When the gas-phase protolysis Ir(acac)(CO)2 + HI → IrI(CO)2 + Hacac (Hacac: acetylacetone (enol), acac: acetylacetonate) is calculated with r2SCAN-D4//ωB97X-D3(BJ) (remark: the same calculation in ωB97M-V missed its lab check on transition metals' reaction enthalpies), the ΔrH(298 K) is 63.2 kJ/mol. When the gas-phase reaction Si(CH3)3(OCH(CH2N(CH3)2)(CH3)) → CH3CHCHN(CH3)CH3 + Si(CH3)3(OH) is calculated with r2SCAN+rVV10//PBE0-D3(BJ) (remark: not checked against measurements), the ΔrH(298 K) is 36.3 kJ/mol. When the gas-phase reaction Al(OEt)3 + H2O → Al(OH)(OEt)2 + EtOH is calculated with r2SCAN-D4//PBE0-D3(BJ) (remark: not checked against measurements), the ΔH_rxn at 298 K is -1.1 kJ/mol. We ran r2SCAN-D4//ωB97X-D3(BJ) on the gas-phase insertion MoOCl4 + SiH2 → MoO(SiH2Cl)Cl3 (remark: the same calculation in ωB97M-V missed its lab check on transition metals' reaction enthalpies; a species has a lower, rearranged form) and found that its ΔrH(298 K) is -287.4 kJ/mol. When the gas-phase reaction SiF2(CH3)2 → C2H6 + SiF2 is calculated with optB88-vdW//PBE0-D3(BJ) (remark: not checked against measurements), the ΔrH(298 K) is 189.5 kJ/mol. When the gas-phase reaction Al(CH3CH(CH3)O)(CH3)2 + SiH3NHSiH3 → Al(N(SiH3)2)(CH3)2 + CH3CH(CH3)OH (second reactant: a molecular model of an imide bridge; surface modeled: silicon nitride) is calculated with PW6B95-D3(BJ)//ωB97X-D3(BJ) (remark: not checked against measurements), the ΔrH(298 K) is 29.6 kJ/mol. We ran PW6B95-D3(BJ)//ωB97X-D3(BJ) on the gas-phase reaction MoOF4 + SiF(OSiH3)3 → Mo(OSi(OSiH3)3)F5 (second reactant: a molecular model of a fluoride; surface modeled: silica) (remark: not checked against measurements) and found that its ΔrH(298 K) is 32.2 kJ/mol. When the homogeneous gas-phase protolytic reaction between In(CH₃)₃ and HCl producing In(CH₃)₂Cl and CH₄ is calculated with CCSD(T)//ωB97X-D3(BJ), the ΔrH(298 K) is -160.5 kJ/mol. We ran r2SCAN-D4//ωB97X-D3(BJ) on gas-phase SiH₂Cl₂ activation by Pt(CH₃)₂ through oxidative addition to yield PtH(SiHCl₂)(CH₃)₂ (remark: the same calculation in ωB97M-V missed its lab check on transition metals' reaction enthalpies; a species has a lower, rearranged form; the bond is only partly broken in the product) and found that its ΔrH(298 K) is -116.7 kJ/mol. We ran ωB97M-V//PBE0-D3(BJ) on the gas-phase reaction Rh(EtCp)(chd) → Rh(EtCp) + chd (chd: 1,3-cyclohexadiene) (remark: not checked against measurements; unsure, as CCSD(T) disagrees) and found that its ΔrH(298 K) is 311.8 kJ/mol. When the gas-phase reaction GeMe3(NHEt) → GeHMe3 + HN=CHMe is calculated with ωB97M(2)//PBE0-D3(BJ) (remark: not checked against measurements), the ΔH_rxn at 298 K is 99.7 kJ/mol. When the gas-phase reaction Zr(NEt2)(OMe)3 → ZrH(OMe)3 + EtN=CHMe is calculated with PBE0-D3(BJ) (remark: not checked against measurements), the ΔH_rxn at 298 K is 176.5 kJ/mol and the entropy of reaction at 298 K and 1 bar is 177 J/(mol K). When the gas-phase reaction BiEt3 → BiHEt2 + C2H4 is calculated with r2SCAN-D4//PBE0-D3(BJ) (remark: not checked against measurements), the ΔH_rxn at 298 K is 109.5 kJ/mol. When the gas-phase reaction MoO2Br2 + HOSiH2OSiH2OH → MoO2(OSiH2OSiH2OH)Br + HBr (second reactant: a molecular model of a pair of neighbouring silanols; surface modeled: silica) is calculated with ωB97M-V//ωB97X-D3(BJ) (remark: not checked against measurements; the new group bends back onto the metal, which a surface may not allow), the ΔrH(298 K) is -14.0 kJ/mol, the ΔG_rxn (100 °C, 1 bar) is 4.5 kJ/mol, the ΔG_rxn (200 °C, 1 bar) is 9.5 kJ/mol, the ΔG_rxn (300 °C, 1 bar) is 14.4 kJ/mol and the ΔG_rxn (400 °C, 1 bar) is 19.2 kJ/mol. When the gas-phase reaction CoCp(CO) + Si(NH2)4 → CoH(NHSi(NH2)3)Cp(CO) (second reactant: a molecular model of an amino group; surface modeled: silicon nitride) is calculated with PBE0-D3(BJ)//ωB97X-D3(BJ) (remark: not checked against measurements), the ΔrH(298 K) is 66.8 kJ/mol. We ran PBE0-D3(BJ) on the gas-phase reaction AlF2I → AlF2 + I (remark: not checked against measurements) and found that its ΔrH(298 K) is 326.9 kJ/mol and its entropy of reaction at 298 K and 1 bar is 127 J/(mol K). When the gas-phase reaction AlH(CH3)I → Al(CH3) + HI is calculated with rev-vdW-DF2//PBE0-D3(BJ) (remark: the same calculation in ωB97M-V missed its lab check), the ΔrH(298 K) is 243.7 kJ/mol. When the gas-phase reaction Mo(cyclo[CH2CHCHCHCHCHCH])(CO)2 + Si(NH2)4 → MoH(cyclo[CH2CHCHCHCHCHCH])(NHSi(NH2)3)(CO)2 (second reactant: a molecular model of an amino group; surface modeled: silicon nitride) is calculated with PBE0-D3(BJ)//ωB97X-D3(BJ) (remark: not checked against measurements), the ΔrH(298 K) is -22.7 kJ/mol. When the gas-phase reaction In(hfac) + H2O → In(OH) + Hhfac (hfac: hexafluoroacetylacetonato) is calculated with PBE0-D3(BJ) (remark: not checked against measurements), the ΔH_rxn at 298 K is 93.8 kJ/mol and the entropy of reaction at 298 K and 1 bar is 23 J/(mol K). When the gas-phase reaction Al(iPr-amd)Cl2 → AlCl2 + iPr-amd (iPr-amd: N,N'-diisopropylacetamidinate) is calculated with r2SCAN+rVV10//PBE0-D3(BJ) (remark: not checked against measurements), the ΔrH(298 K) is 503.7 kJ/mol. We ran r2SCAN-D4//PBE0-D3(BJ) on the gas-phase reaction Al(N(CH3)2)(C2H5)2 → AlH(N(CH3)2)(C2H5) + C2H4 (remark: the same calculation in ωB97M-V missed its lab check) and found that its ΔrH(298 K) is 122.8 kJ/mol. When the gas-phase abstraction Cu(dmap)2 + H → Cu(CH3N(CH2)CH2CH(CH3)O)(dmap) + H2 (dmap: 1-dimethylamino-2-propoxide) is calculated with r2SCAN-D4//ωB97X-D3(BJ) (remark: the same calculation in ωB97M-V missed its lab check on transition metals' reaction enthalpies), the ΔrH(298 K) is -155.7 kJ/mol. When the gas-phase reaction Ir(acac)(cod) + NH3 → Ir(NH2)(cod) + Hacac (acac: acetylacetonato, cod: 1,5-cyclooctadiene) is calculated with PBE0-D3(BJ) (remark: not checked against measurements; a species has a lower, rearranged form), the ΔH_rxn at 298 K is 170.4 kJ/mol and the entropy of reaction at 298 K and 1 bar is 65 J/(mol K). When the gas-phase reaction CH3C(O)OH + SiH(OSiH3)3 → H2 + Si(OSiH3)3(OC(O)(CH3)) (second reactant: a molecular model of a hydride; surface modeled: silica) is calculated with PBE0-D3(BJ)//ωB97X-D3(BJ) (remark: not checked against measurements), the ΔrH(298 K) is -99.3 kJ/mol.